DFT results

compound; space group; system; functional; remark; total energy with respect to the P3m1 configuration with 20% unlike-atom pairs [meV/atom]
trigonal SnSSe; P3m1, trigonal; P3m1 ordering, 10% unlike pairs; PBE+D3(BJ); -; -0.001
trigonal Ge₂BiGaTe₅; P3m1, trigonal; P3m1 ordering, 30% unlike pairs; DFT (LDA); doubtful: it includes the strain energy of another functional's geometry; 3.201
trigonal Cd₂Hg₃ZnTe₆; P3m1, trigonal; P3m1 ordering, 30% unlike pairs; DFT (r2SCAN); -; 0.458
trigonal WMoSi₂C₄; P3m1, trigonal; P3m1 ordering, 30% unlike pairs; SevenNet-l3i5 (machine-learned potential); -; -1.014
trigonal Hg₄S₂SeTe; P3m1, trigonal; P3m1 ordering, 10% unlike pairs; DFT (r2SCAN); -; 0.151
hexagonal TaW₂Mo₂C₅; P6̄m2, hexagonal; P6̄m2 ordering, 13% unlike pairs; DFT (LDA); doubtful: it includes the strain energy of another functional's geometry; -0.191
Ge2BiAsTe5; P3m1; P3m1 order with 30% unlike pairs; rev-vdW-DF2; -; 3.589
W2SeTe3; P-3m1; P-3m1 order with 20% unlike pairs; DFT (LDA); doubtful: it includes the strain energy of another functional's geometry; 1.284
trigonal In₂GaAlN₄; P3m1, trigonal; P3m1 ordering, 40% unlike pairs; PET-OMAD-S (machine-learned potential); -; -3.154
MgZn4O5; P3m1; P3m1 order with 10% unlike pairs; DFT (PBEsol); -; 1.494
trigonal CdHgZn₂Se₄; P3m1, trigonal; P3m1 ordering, 10% unlike pairs; RPBE+D3; doubtful: it includes the strain energy of another functional's geometry; 0.626
trigonal MgCdZn₂O₄; P3m1, trigonal; P3m1 ordering, 30% unlike pairs; DFT (r2SCAN); doubtful: it includes the strain energy of another functional's geometry; -5.034
trigonal Hf₂SSe₂Te; P3m1, trigonal; P3m1 ordering, 40% unlike pairs; DFT (PBE); doubtful: it includes the strain energy of another functional's geometry; 0.568
Y2LuScO6; P3m1; P3m1 order with 30% unlike pairs; DFT (PBE); -; 0.161
trigonal InGaSc₂N₄; P3m1, trigonal; P3m1 ordering, 40% unlike pairs; MACE-MPA-0 (machine-learned potential); -; -9.188
ScGaAl2N4; P3m1; P3m1 order with 40% unlike pairs; DFT (PBEsol); -; 2.084